{"compound": "a shorted capacitor of wurtzite Al0.86Sc0.14N (0001) between Ta-ended TaN(111) electrodes", "system": "8 cation planes thick, ordered alloy with zigzag chains of the rarer cation, rock-salt TaN strained to fit the film, abrupt single-domain model, at the interface that the polarization points away from", "method": "r2SCAN+rVV10", "remark": "not checked against measurements; an electrode reconstructed", "number of contacts from film Sc to electrode Ta, normalized by interface area [per nm²]": 6.6, "d_min(Sc_film–Ta_electrode) [angstrom]": 3.05, "average Sc(film)–Ta(electrode) bond length [angstrom]": 3.38, "number of contacts from film Al to electrode Ta, normalized by interface area [per nm²]": 26.3, "d_min(Al_film–Ta_electrode) [angstrom]": 3.05, "average Al(film)–Ta(electrode) bond length [angstrom]": 3.22}